{"compound": "ZrRh3 on Ga2AsSb(001)", "method": "r²SCAN with HSE06 band edges", "remark": "this method failed its lab check", "Φ_Bn [eV]": 0.14, "Φ_Bp [eV]": 0.28}
{"compound": "Tl(0001) on SiC(10−10) (4H structure)", "method": "r²SCAN+rVV10 with HSE06 band edges", "Φ_Bn [eV]": 1.70}
{"compound": "tetragonal Ta₃B₂(100) contact on cubic zinc telluride (110)", "method": "r²SCAN+rVV10 with HSE06 band edges", "remark": "this method failed a lab check: a barrier's change between two metals on one substrate", "Φ_Bn [eV]": 0.71, "Φ_Bp [eV]": 1.32}
{"compound": "Te in place of Ge at the interface of NiGe(101) on Ge(111)", "system": "1.79×10¹⁴ per cm²", "method": "HSE06 hybrid DFT", "remark": "an idealized interface; the same calculation in r2SCAN failed its lab check", "Φ_Bn [eV]": 0.39, "p-type Schottky barrier height [eV]": 0.36}
{"compound": "ruthenium diboride deposited on 6H-SiC(0001)", "method": "r²SCAN with HSE06 band edges", "remark": "this method failed its lab check", "Φ_Bn [eV]": 1.70, "Φ_Bp [eV]": 1.21}
{"compound": "La(111) on CaO(110) (rock salt structure)", "method": "r²SCAN+rVV10 with HSE06 band edges", "Φ_Bn [eV]": 1.13}
{"compound": "orthorhombic nickel monosilicide (001) contact on cubic strontium selenide (100)", "method": "r²SCAN+rVV10 with HSE06 band edges", "remark": "this method failed a lab check: a barrier's change between two metals on one substrate", "Φ_Bn [eV]": 0.69, "Φ_Bp [eV]": 2.25}
{"compound": "cubic PrCd(100) contact on tetragonal hafnium oxide (001)", "method": "r²SCAN+rVV10 with HSE06 band edges", "remark": "this method failed a lab check: a barrier's change between two metals on one substrate; 4f levels left out", "Φ_Bn [eV]": 1.29, "Φ_Bp [eV]": 5.01}
{"compound": "Nb₆C₅ deposited on cadmium selenide (10-10)", "method": "r²SCAN with HSE06 band edges", "remark": "this method failed its lab check", "Φ_Bn [eV]": -0.15, "Φ_Bp [eV]": 1.56}
{"compound": "germanium dioxide (0001) (quartz type) covered by strontium(111)", "method": "r²SCAN+rVV10 with HSE06 band edges", "Φ_Bn [eV]": 0.16}
{"compound": "a-Ge₀.₆Al₀.₄O₁.₃₁N₀.₃₃/4H-SiC", "method": "r²SCAN with hybrid band edges", "remark": "a learned potential made the glass; this method failed a lab check: barrier for electrons", "electron tunneling barrier [eV]": 0.278}
{"compound": "single-layer antimonene in contact with tantalum disulfide", "method": "r²SCAN+rVV10 with HSE06 band edges", "remark": "this method failed a lab check: a barrier's change between two contacts, against spectra", "Φ_Bn [eV]": 1.644, "Φ_Bp [eV]": -0.175}
{"compound": "orthorhombic dimolybdenum carbide (010) contact on tetragonal copper zinc germanium selenide (101)", "method": "r²SCAN+rVV10 with HSE06 band edges", "remark": "this method failed a lab check: a barrier's change between two metals on one substrate", "Φ_Bn [eV]": 0.15, "Φ_Bp [eV]": 0.64}
{"compound": "gallium deposited on indium phosphide (110)", "experiment": "Ga on InP: Schottky barrier for electrons = 0.6 eV (single crystal, (110) face, n-type, clean UHV-cleaved surface, I-V)", "method": "r²SCAN with HSE06 band edges", "remark": "this method failed a lab check: a barrier's change between two contacts on one III–V crystal; this method failed a lab check: a barrier's change between two nitrides or other such compounds on Si or Ge", "Φ_Bn [eV]": 0.48, "Φ_Bp [eV]": 0.86}
{"compound": "Zr₅Ge₃ deposited on AlGaN₂(0001)", "method": "r²SCAN with HSE06 band edges", "remark": "this method failed its lab check", "Φ_Bn [eV]": 1.59, "Φ_Bp [eV]": 2.60}
{"compound": "monolayer MoSSe (S side down) on RuO2(110)", "method": "r²SCAN+rVV10 with HSE06 band edges", "remark": "this method failed a lab check: a barrier's change between two contacts, against spectra", "Φ_Bn [eV]": 1.009, "Φ_Bp [eV]": 0.938}